- single He atom on free-standing monolayer 1H-MoSe2 with O substituting one Se in the top layer, at the top of the permeation barrier: HSE06-D3(BJ) on r2SCAN+rVV10 geometries m_opp,max within the PAW sphere 0.80 Bohr magnetons, largest on-site moment in the PAW sphere, magnitude 0.82 Bohr magnetons, calculated band gap at Γ for a periodic sheet of 81 atoms 1.42 eV